ordered Hf0.5Zr0.5O2 in #7, Al_Zr defect, polar orthorhombic phase, alternating Hf and Zr (001) layers, charge state -1, C1 symmetry by HSE06 at r2SCAN's lattice → Al–O separation averaged over 3 neighbours of the defect's aluminum atom (96-site supercell, single-k-point sampling) 1.935 Å